[r2SCAN meta-GGA] O vacancy with added 2 H near the interface of nitrided SiO2 on the polar faces of 4H-SiC, 0.9 Å into the amorphous SiO2 from interface 1, the Si face, (0001), of 4H-SiC against nitrided SiO2 (remark: one site in one model; the same calculation in HSE06 missed its lab check): +2/0 CTL referenced to the 4H-SiC VBM = 0.23 eV
[LAK with a full core hole on r2SCAN geometries] amorphous InGaZnO4, O atom (neighbours Ga at 1.86 Å (which has 4 O), In at 2.09 Å (5 O), In at 2.14 Å (6 O)), defect-free, quenched sample 8, 1 eV broadening, energy scale calibrated to ZnO's measured peak (remark: such values missed their lab check; a learned potential made the glass): rising-edge energy at 0.25 Mb in the O K-edge absorption spectrum = 531.56 eV, O K-edge XAS centroid (528–548 eV) = 538.59 eV, photon energy of the 1st of 4 absorption maxima at the oxygen K edge = 533.2 eV, absorption peak position E_peak at the O K edge (peak 2 of 4) = 538.0 eV, O K-edge absorption peak energy (3rd of 4 peaks) = 541.0 eV, O K-edge XANES peak energy (peak 4 of 4) = 545.9 eV
[rev-vdW-DF2] elementary step CH3CH2CH2CH2* + * → CH3CH2CHCH2* + H* on Ru(10-15) (remark: not checked against measurements): reaction energy with each species adsorbed separately = -0.64 eV
[DLPNO-CCSD(T)/CBS//B3LYP-D4 plus ωB97M-V/SMD solvation with no outer waters] Cl⁻ binding to [SnCl(H2O)5]³⁺ in water to give [SnCl2(H2O)4]²⁺ and H2O (remark: the same calculation in ωB97M-V/SMD missed its lab check; the method's mean absolute error on like measurements is 9.5 log units): base-10 logarithm of the binding constant K at 25 °C = 20.2
[ωB97M-V//ωB97X-D3(BJ)] the gas-phase dissociation TeBr(NH2)⁺ → TeBr⁺ + NH2 (remark: not checked against measurements): dissociation energy at 0 K = 2.74 eV
[vdW-DF2] O2/Ta(110), clean surface, coverage 0.81 per nm², reacted: split into 2 × O (on Ta), 1 O-O bond opened (remark: the same calculation in r2SCAN+rVV10 missed its lab check): reactive adsorption energy E_ads vs. gas-phase adsorbate (more negative = stronger binding) = -10.12 eV
[HSE06 hybrid DFT] near-interface Al_Ga plus H in an a-HfO2/a-InGa3Zn2O8 stack, 1.1 Å into the a-InGa3Zn2O8 from interface 1 (remark: one site in one model; not checked against measurements): passivation reaction energy at the midgap Fermi level of amorphous InGa3Zn2O8, chemical potential set by H2 molecules (negative if exothermic) = -2.16 eV
[r2SCAN + a Boltzmann size-effect model] tetragonal Cu2As [P4/nmm, no. 129], Fuchs–Sondheimer p = 0, no grain-boundary scattering, averaged over orientations (remark: not checked against measurements; its bulk resistivity comes from a calculation that missed its lab check): 295 K resistivity of a square nanowire, 5 nm × 5 nm cross-section = 34.7 μΩ·cm, 295 K resistivity of a square nanowire, 10 nm × 10 nm cross-section = 24.0 μΩ·cm, 295 K resistivity of a square nanowire, 20 nm × 20 nm cross-section = 18.7 μΩ·cm, 295 K resistivity of a square nanowire, 50 nm × 50 nm cross-section = 15.7 μΩ·cm